Calculated properties

A regular Si atom (as a self-trapping site) (charge -2; 1.4 Å into the amorphous SiO2 from the interface; nearest its centre are Si at 0.0 Å, O at 1.7 Å and O at 1.7 Å) in a stack of m-HfO2(001)/a-SiO2 heterostructure was studied in PBEsol on HSE06 geometries (remark: atoms' shifts narrowly missed their lab check; one small model of the interface; atoms move off their sites), where its initial-state O 1s binding-energy shift caused by the defect (one atom 3.7 Å from the defect's centre, the 3rd highest in value of 3 sorts there) equals -0.74 eV, its initial-state O 1s binding-energy shift caused by the defect (one atom 3.7 Å from the defect's centre, the 2nd highest in value of 3 sorts there) equals -0.58 eV, its initial-state O 1s binding-energy shift caused by the defect (one atom 3.7 Å from the defect's centre, the highest in value of 3 sorts there) equals -0.51 eV, its initial-state O 1s binding-energy shift caused by the defect (one atom 3.8 Å from the defect's centre, the lower in value of 2 sorts there) equals -0.74 eV and its initial-state O 1s binding-energy shift caused by the defect (one atom 3.8 Å from the defect's centre, the higher in value of 2 sorts there) equals -0.41 eV. An ordered monolayer of the alkyne C8H6 (R-C≡CH → RCC* + ½ H2, R = phenyl) on bare Co(0001) (3.17 molecules per nm², 1 per cell) was studied in rev-vdW-DF2 (remark: this kind of calculation missed its lab check; such tilts were far too large), where its tilt of the tails from the surface normal equals 43 degrees. Within HSE06, Ca on Ga's site next to Zn on Ga's site in wurtzite GaN (P63mc) (charge -1, spin 1/2, about Cs symmetry, nucleus: N with 2 Ga at 1.92 Å, 1 Zn at 2.03 Å and 1 Ca at 2.23 Å, with the most spin) is found to have an isotropic ¹⁴N hyperfine coupling a of 28.1 MHz, an axial ¹⁴N hyperfine coupling b (A∥ = a + 2b) of 36.1 MHz, a quadrupole coupling eQVzz/h of ¹⁴N of 4.26 MHz, a field-gradient asymmetry η of 0.30, a net spin on the atom (in its Voronoi cell) of 0.770 electrons and a net s spin on the atom (in its PAW sphere) of 0.020 electrons. the reaction SiH3Cl* → SiH3* + Cl* on Si-terminated TaSi2(10-12) precovered with 3.9 N(CH3)2 per nm² (1.53 nm² cell) was studied in optB88-vdW//rev-vdW-DF2 (remark: the same calculation in rev-vdW-DF2 missed its lab check on clean surfaces' barriers; the layer rearranges into a higher form than its reference, and a lower one may exist; it binds differently on the clean surface), where its energy of the transition state less that on the clean surface, both relative to the gas equals 1.19 eV. A surface Al atom (bonded to 6 Ru and 3 Al, and to Ru of the adsorbate; 0.2 Å below the adsorbate-free surface's top heavy atom; one of 2 alike) beside intact adsorbed (benzene)(1,3-cyclohexadiene)ruthenium on clean (110) surface of RuAl (coverage 1.00 × 10¹⁴ cm⁻²) was studied in RPBE ΔSCF on r2SCAN+rVV10 geometries (remark: its lab check passed, but had no case like this; partly dissociated, with a bond stretched by over 18%; at best metastable, as a reacted form is lower), where its core-level Al 2p3/2 binding-energy shift (relative to the substrate's own line) equals -0.09 eV. Within RPBE on r2SCAN geometries, substitutional tin on an nickel site in a-Ni50Zr50 (averaged over the different sites) (remark: not checked against measurements; a learned potential made the glass; only 2 sites gave a value) is found to have a substitution energy (against bulk Sn and bulk Ni) of 0.52 eV. Within r2SCAN, an In atom (bonded to 5 O; 2.43 Å from the defect) at interstitial H (charge -1; as a hydroxyl; nearest metals In at 2.4 Å, In at 2.7 Å, In at 2.7 Å, In at 3.0 Å and Ga at 3.2 Å) in a-InGaZnO (In:Ga:Zn = 3:1:1) (remark: not checked against measurements; a learned potential made the glass; the structure isn't a minimum in HSE06; it may ionize in a larger cell; metals trap two of the electrons, and in HSE06 such forms are almost never as stable as charge +1; without the cell's charged background, about 0.2 eV higher per unit of positive charge; with the core hole its sign may differ) is found to have an initial-state In 1s binding-energy shift (relative to its element's mean in the defect-free film) of 0.23 eV and an initial-state In 1s binding-energy shift (relative to the same atom without the defect) of 0.26 eV. Co at the Al position in ordered Ga0.875Al0.125As (F-43m, No. 216) (ordered phase of the alloy) was studied in DD-RSH-CAM (remark: this charge state isn't settled), where its distance from the Co atom to its nearest neighbour, As (charge -1) equals 2.46 Å and its displacement of the Co atom from the lattice site (charge -1) equals 0.02 Å. Within rev-vdW-DF2, atomic I adsorbate on Si-terminated tetragonal MoSi2(112) with a preadsorbed I density of 5.6 per nm² (A = 1.24 nm²) (remark: this method missed its lab check on clean surfaces; the surface itself rearranges; the layer rearranges into a higher form than its reference, and a lower one may exist) is found to have an adsorption energy (negative if bound) of -1.71 eV and a change in adsorption energy from the clean surface (positive if weaker) of 1.01 eV. A Ga atom (bonded to 4 O; 2.63 Å from the defect) at interstitial H (charge -1; as H on metal; nearest metals Ga at 1.5 Å, Ga at 2.6 Å, Ga at 2.6 Å, Ga at 2.7 Å and Ga at 3.4 Å) in amorphous-phase Ga2O3 was studied in LAK on r2SCAN geometries (remark: such values missed their lab check; a learned potential made the glass; usually not the lowest form at this charge), where its quadrupole coupling C_Q of ⁷¹Ga equals -17.6 MHz. Within r2SCAN+rVV10, a free-standing (001) film of 6 cation layers cut from polar orthorhombic (Pca21) Hf0.5Zr0.5O2 (polar axis c, Hf and Zr in alternate planes, 1×2 cell, with 2 × (OH⁻ added on the positive face and H⁺ added on the negative face), doped with 2 La for Hf and 1 O vacancy per 53 Å² cell, dopants in the outermost cation layer at the polarization's positive face) (remark: not checked against measurements; includes a lasting rearrangement of the host) is found to have a mean change on doping in the bond vectors of cation layer 1 (counted from the polarization's positive face) of 0.69 Å, a mean change on doping in the bond vectors of cation layer 2 (counted from the polarization's positive face) of 0.25 Å, a mean change on doping in the bond vectors of cation layer 3 (counted from the polarization's positive face) of 0.08 Å, a mean change on doping in the bond vectors of cation layer 4 (counted from the polarization's positive face) of 0.03 Å, a mean change on doping in the bond vectors of cation layer 5 (counted from the polarization's positive face) of 0.01 Å and a mean change on doping in the bond vectors of cation layer 6 (counted from the polarization's positive face) of 0.01 Å. Within r2SCAN ΔSCF, an added O atom (bonded to 1 Hf at 1.98 Å and 2 Mo at 2.00 to 2.06 Å; 1.5 Å outside the electrode's outer plane) at interstitial O (1.5 Å outside the electrode's outer plane) in a stack of Mo(110)/m-HfO2(010)/Mo(110) stack with 5.6 extra O atoms per nm² (remark: atoms' shifts narrowly missed their lab check; one small model of the interface; the oxide's binding energies are probably too high) is found to have a core-level O 1s binding energy (from the Fermi level, calibrated to one measured line) of 530.17 eV. Pb at the Zn position in wurtzite zinc oxide (charge +1, spin 1/2, about C3v symmetry, nucleus: Zn with 4 O at 1.97 to 1.98 Å, 5.24 Å from the atom with the most spin) was studied in PBEsol on HSE06 geometries (remark: the isotropic part lacks core polarization), where its isotropic ⁶⁷Zn hyperfine coupling a equals -0.63 MHz and its axial ⁶⁷Zn hyperfine coupling b (A∥ = a + 2b) equals 0.06 MHz. Within HSE06 on r2SCAN geometries, an O atom (bonded to 1 Ga and 3 Zn; to 1 Ga and 2 Zn without the defect; 3.87 Å from the defect) at an O vacancy holding one H (charge +1; as H on metal; the missing O was bonded to 1 Ga and 3 Zn; nearest metals Ga at 1.8 Å, Zn at 2.1 Å, Zn at 2.6 Å, Zn at 2.8 Å and Ga at 3.2 Å) in amorphous GaZnO_x (Ga/Zn = 1/5) (remark: such values missed their lab check; a learned potential made the glass) is found to have a quadrupole coupling C_Q of ¹⁷O of 4.53 MHz. Within r2SCAN+rVV10, ZrCl4 on the bare InAs(110) surface (molecular adsorption, coverage 0.64 nm⁻²) is found to have a shortest bond from adsorbate Zr to surface As of 2.72 Å, a shortest bond from adsorbate Cl to surface In of 2.71 Å and a largest change in Zr-Cl bond length on adsorption of 0.195 Å. the gas-phase ligand exchange Co(CH2CHCH2)(CO)3 + TiCl4 → CoCl(CO)3 + Ti(CH2CHCH2)Cl3 was studied in transition-state theory with Eckart tunneling on r2SCAN-D4//ωB97X-D3(BJ) (remark: not checked against measurements; needs a change of spin, so may be far slower; another path, which needs no crossing of spins, may set the rate), where its log10 of the rate constant in cm³ molecule⁻¹ s⁻¹ (100 °C, triplet path, high-pressure limit) equals -32.9, its log10 of the rate constant in cm³ molecule⁻¹ s⁻¹ (200 °C, triplet path, high-pressure limit) equals -28.9, its log10 of the rate constant in cm³ molecule⁻¹ s⁻¹ (300 °C, triplet path, high-pressure limit) equals -26.2 and its log10 of the rate constant in cm³ molecule⁻¹ s⁻¹ (400 °C, triplet path, high-pressure limit) equals -24.3. rock-salt MgO:Ga,Li with 1 Ga_Mg and 1 Li_Mg in 16 formula units (lowest-energy config. found, stress = 0, SG I4/mmm, pseudocubic a ≤ b ≤ c) was studied in r2SCAN+rVV10 (remark: this method missed its lab check), where its soft-mode frequency along a equals 377 cm-1, its soft-mode frequency along b equals 377 cm-1, its soft-mode frequency along c equals 374 cm-1, its soft-mode share of the ionic permittivity along a equals 0.18, its soft-mode share of the ionic permittivity along b equals 0.18 and its soft-mode share of the ionic permittivity along c equals 0.20. Mg solute atom at the [1-10]-axis Σ11 symmetric tilt CSL boundary on the (332) plane of fcc Al (Γ = 1/1.12 atoms/nm²) was studied in RPBE (remark: only its sign in r2SCAN was checked against measurements), where its Rice-Wang change in the work of separation per solute atom (negative if embrittling) (solute at its most stable site on either fracture surface) equals -0.21 eV. The band of the O-H stretch of OH bonded to Si (one mode per cell) at the reacting site before the step Ta-O-H* + HfCl4 → Ta-O-HfCl3* + HCl (earlier: TaCl5 binds at O-H and loses Cl as HCl, then H2O replaces the grafted group's Cl with OH, releasing HCl (four times)) on α-cristobalite SiO2(101) with 4.9 single silanols per nm² (1.6 nm² cell) was studied in PBEsol (remark: such values missed their lab check in r2SCAN+rVV10), where its harmonic wavenumber equals 3603 cm-1. Nb on Si's site in 4H-SiC (P63mc) (4H polytype, quasi-cubic (k) Si site, charge -1, 2 unpaired electrons, no free-carrier scattering, 1e20 defects/cm³, 300 K, relaxation-time approximation) was studied in r2SCAN + T-matrix and Boltzmann transport (remark: this method missed its lab check on dopants that give free carriers; the defect's scattering is probably a little low; leaves out scattering by the defect's spin or reorientation; rough, as its electronic state depends on the k-points), where its phonon frequency (below which 50% of the heat is carried) equals 2.5 THz and its phonon mean free path (below which 50% of the heat is carried) equals 1300 nm. gaseous Sn(OH)3 (name: trihydroxotin) was studied in binary-encounter-Bethe (BEB) theory on G0W0 levels//ωB97X-D3(BJ) (remark: not checked against measurements), where its electron energy at the peak of the ionization cross section equals 82 eV. La at the Ti position in tetragonal BTO (under the most favourable growth conditions for the dopant, Δμ_La = -7.53 eV and Δμ_Ti = -8.88 eV relative to the elemental phases) was studied in r2SCAN with HSE06 band edges (remark: the perfect host is probably unstable at 0 K; not checked against measurements), where its formation energy with Fermi level at valence band top (charge +1) equals 2.09 eV. A Ga atom (bonded to 5 O; 2.55 Å from the defect) at interstitial H (charge -1; as a hydroxyl; nearest metals Ga at 2.3 Å, Ga at 2.5 Å, Ga at 2.5 Å, Ga at 2.6 Å and Ga at 2.7 Å) in amorphous In-Ga-Zn oxide (In:Ga:Zn = 1:4:1) was studied in LAK on r2SCAN geometries (remark: such values missed their lab check; a learned potential made the glass; it may ionize in a larger cell; metals trap two of the electrons, and in HSE06 such forms are almost never as stable as charge +1), where its quadrupole coupling C_Q of ⁷¹Ga equals -10.7 MHz. Within ωB97X-D3(BJ), the transition state of the gas-phase ligand metathesis of CoCl2 with Si2H6 yielding CoHCl and SiH3SiH2Cl (quartet path) is found to have a Co-Cl distance (breaking bond) of 2.34 Å, a Co-Cl Mayer bond order (breaking bond) of 0.50, a Si-H distance (breaking bond) of 1.77 Å, a Si-H Mayer bond order (breaking bond) of 0.44, a Co-H distance (forming bond) of 1.67 Å and a Co-H Mayer bond order (forming bond) of 0.48. Within r2SCAN+rVV10, the band of the antisymmetric Hf-O stretch of O bonded to three Hf and Mo (one mode per cell) at the reacting site after the step MoCl5 → MoCl4* + Cl* on adsorbate-free monoclinic HfO2(-111) (simulation cell of 1.3 nm²) (remark: not checked against measurements; the product may have lower forms; less sure, as it couples to atoms that were held) is found to have an infrared intensity (per cell, field normal to the surface) of 0.1 km/mol. K at the Be position in wurtzite beryllium oxide (P6_3mc, No. 186) was studied in DD-RSH-CAM (remark: a lower state may be missing; the host's gap may be too wide; this method missed its lab check), where its transition level above valence band (+2/+1) equals 1.91 eV, its transition level below conduction band (+2/+1) equals 9.75 eV, its transition level above valence band (+1/0) equals 2.69 eV, its transition level below conduction band (+1/0) equals 8.97 eV, its transition level above valence band (0/-1) equals 3.15 eV and its transition level below conduction band (0/-1) equals 8.51 eV. The complex formed by Y at the Al position and Zn at the Al position in wurtzite aluminum nitride (charge +1, spin 1, about C1 symmetry, nucleus: Al with 4 N at 1.87 to 1.91 Å, 4.61 Å from the atom with the most spin) was studied in DD-PBE0 on HSE06 geometries, where its quadrupole coupling eQVzz/h of ²⁷Al equals 5.09 MHz and its net spin on the atom (in its Voronoi cell) equals -0.003 electrons. Within DD-PBE0 on HSE06 geometries, an oxygen–silicon divacancy in zircon (ZrSiO4) (charge -1, spin 1/2, about C1 symmetry, nucleus: Zr with 8 O at 2.07 to 2.28 Å, 2.07 Å from the atom with the most spin) (remark: this charge is never the stable one) is found to have a quadrupole coupling eQVzz/h of ⁹¹Zr of -28.1 MHz and a net spin on the atom (in its Voronoi cell) of -0.005 electrons. Within rev-vdW-DF2, the N-terminated (10-11) surface of epsilon-phase TaN containing one Pt-on-Ta point defect at a depth of 0.9 Å (remark: a host atom moved far off its site) is found to have a height of Pt above the clean surface's top atoms of -1.20 Å, a displacement of Pt from the lattice site of 0.38 Å, a distance from Pt to the nearest N of 2.20 Å, a distance from Pt to the nearest Ta of 2.55 Å, a Bader charge of Pt of -0.58 e and a largest displacement of a host atom of 1.44 Å. a shorted capacitor of polar (Pca21) Hf0.5Zr0.5O2 (001) between Mo(110) electrodes (8 cation planes thick, ordered alloy, bcc Mo strained to fit the film, abrupt single-domain model, polarization counted from cubic fluorite, with W in place of the metal of the electrode's first plane at its top interface) was studied in TASK on r2SCAN+rVV10 geometries (remark: not checked against measurements), where its difference between the polarities in the two interfaces' mean electron barrier (polarized up minus down) equals 0.25 eV. Within r2SCAN+rVV10, the etch step (*C)2(*CH)CH + HF(g) → (*C)2(*CH)CF + H2(g) (HF replacing H) on mono-H-terminated diamond(100)-(2×1) with one H per dimer atom (in-plane cell area of 1.01 nm²) is found to have a change in the cell's outward dipole (at the transition state, from the surface before the step) of -0.86 e Å and a change in the cell's outward dipole (after the step, with any gaseous product gone, from the surface before the step) of -0.18 e Å. Within optB88-vdW//rev-vdW-DF2, the reaction Ti(N(CH3)2)3(Cp)* → Ti(N(CH3)2)3* + (Cp)* on Si/Ti-terminated C54-TiSi2(131) (axes a < b < c) (remark: the same calculation in rev-vdW-DF2 missed its lab check; an adsorbate's ring lies on the surface, and has nearly left its metal) is found to have an activation barrier from the adsorbed reactant of 0.15 eV.